TaNbPt$_{4}$ (Cmmm) | HSE06 (remark: doubtful: it includes the strain energy of another functional's geometry) | enthalpy of mixing ΔH$_{mix}$ from the I4/mmm end members TaPt$_{2}$ and NbPt$_{2}$ -0.538 meV/atom